## BrCs2F3Sn (space group I4mm)
r2SCAN meta-GGA results
reciprocal of the direction-averaged inverse hole effective mass: 1.416 m0